DFT results

Crystal; System; Functional; Calculated gap between filled and empty levels [eV]; Net spin moment of the cell [μB]; Largest spin moment on one atom [μB]
3R beta-CuCNS; W substituting for Cu (W_Cu), 1 in 8; HSEsol; 0.819; 1; 0.209